- CH₃CH₂I* → CH₂CH₂I* + H*, Ru(0001), 1.9 chd nm⁻² precoverage, 1.59 nm² cell, chd: 1,3-cyclohexadiene: r²SCAN+rVV10//rev-vdW-DF2 (remark: the same calculation in rev-vdW-DF2 missed its lab check on clean surfaces' barriers; only an estimate, as no saddle converged; a reactant or product has no intact minimum; the clean surface's cell may differ in width; the clean surface's value is doubtful; further bonds break past the saddle) change in transition-state energy from the clean surface, with both energies relative to the gas 1.16 eV
- the reaction Rh(EtCp)(chd)* → Rh(EtCp)* + chd* on Rh(111) precovered with 10.2 H per nm², 1.57 nm² cell, chd: 1,3-cyclohexadiene: RPBE//rev-vdW-DF2 (remark: DFT didn't follow the whole path; it binds differently on the clean surface) change in transition-state energy from the clean surface, with both energies relative to the gas 0.82 eV
- reaction SiH3N(CH3)2* → N(CH3)2* + SiH3* on Si-terminated IrSi(011) (axes b < a < c) precovered with 7.6 Si per nm², slab area 1.57 × 10⁻¹⁴ cm² per cell: r²SCAN+rVV10//rev-vdW-DF2 (remark: the same calculation in rev-vdW-DF2 missed its lab check on clean surfaces' barriers; the clean surface's value is doubtful) change in transition-state energy from the clean surface, with both energies relative to the gas 0.87 eV
- the reaction CH3CH2I* → CH3CHI* + H* on Mo(110) precovered with 2.3 (EtCp) per nm², 1.75 nm² cell: rev-vdW-DF2 (remark: this method missed its lab check on clean surfaces' barriers; the clean surface's value is doubtful; a reactant or product has no intact minimum; the clean surface's cell may differ in width; further bonds break past the saddle) change in transition-state energy from the clean surface, with both energies relative to the gas 1.32 eV
- MoF₅* + H* → MoF₄* + HF* at the Si-terminated (110) facet of Mo₃Si with 14.8 H per nm² already preadsorbed, slab area 1.35 × 10⁻¹⁴ cm² per cell: rev-vdW-DF2 (remark: this method missed its lab check on clean surfaces' barriers; the layer rearranges into a higher form than its reference, and a lower one may exist; only an estimate, as no saddle converged) change in transition-state energy from the clean surface, with both energies relative to the gas 0.96 eV
- SiH₄(ads) → SiH₃(ads) + H(ads) on Si-terminated NiSi₂(111), CH₂CHCH₂-precovered at 5.2 nm⁻², slab area 1.15 × 10⁻¹⁴ cm² per cell: RPBE//rev-vdW-DF2 (remark: the layer has a lower arrangement that the search missed; the surface itself rearranges; the search may have missed a lower arrangement of the layer; it binds differently on the clean surface) change in transition-state energy from the clean surface, with both energies relative to the gas 0.99 eV
- Cl transfer to the surface (SiH₂Cl₂* → SiH₂Cl* + Cl*) on the Si-terminated TaSi₂(10-12) slab with a preadsorbed I layer of 6.5 atoms nm⁻², slab area 1.53 × 10⁻¹⁴ cm² per cell: optB88-vdW//rev-vdW-DF2 (remark: the same calculation in rev-vdW-DF2 missed its lab check on clean surfaces' barriers; the layer rearranges into a higher form than its reference, and a lower one may exist; the search may have missed a lower arrangement of the layer; it binds differently on the clean surface) change in transition-state energy from the clean surface, with both energies relative to the gas 2.12 eV
- decomposition of surface-bound SiHCl₃ to surface-bound SiHCl₂ and Cl on Si-terminated PtSi(011) (b < a < c) bearing an F precoverage of 5.1 per nm², slab area 1.58 × 10⁻¹⁴ cm² per cell: RPBE//rev-vdW-DF2 (remark: the clean surface's value is doubtful) change in transition-state energy from the clean surface, with both energies relative to the gas 1.93 eV